Compound & Symmetry & Case & Theory & Remark & Result \\
\hline
clean Si(001)-(2×1) surface with one Sb substituted just below the reaction site & - & reaction SiH2Cl2(g) → SiHCl2* + H* (dissociative adsorption) at the two atoms of one dimer (bare Si and bare Si), 2.36 nm² slab cell & transition-state theory on r²SCAN+rVV10 & this method missed its lab check on barriers & log10 of the rate coefficient in s⁻¹ for crossing the barrier out of the adsorbed state at 800 °C 11.0; log10 of the rate coefficient in s⁻¹ for crossing the barrier out of the adsorbed state at 1000 °C 11.2 \\
gas-phase dissociative electron attachment e⁻ + tBuNH2 → tBu⁻ + NH2 & - & parent molecule: tert-butylamine & B2GP-PLYP-D3(BJ)//ωB97X-D3(BJ) & not checked against measurements & minimum energy thermochemically required for the reaction at 0 K 3.63 eV \\
gas-phase dissociation F2 → F + F & - & parent molecule: fluorine & B2GP-PLYP-D3(BJ)//ωB97X-D3(BJ) & not checked against measurements & bond dissociation energy (BDE) at 0 K 1.33 eV \\
alpha-quartz silica & P3$_{2}$21 & As–H complex (As$_{\mathrm{Si}}$–H$_{\mathrm{i}}$), lowest-energy structure taken separately for each charge & DD-r²SCAN & not checked against measurements & lowest eigenvalue of the elastic dipole tensor in charge state 0 (positive for lattice expansion) 1.0 eV; P$_{2}$ (q = 0), elastic dipole tensor eigenvalue with P$_{1}$ ≤ P$_{2}$ ≤ P$_{3}$ (positive for expansion) 5.5 eV; largest eigenvalue of the defect force-dipole tensor at charge 0 (positive when the defect expands the lattice) 10.7 eV \\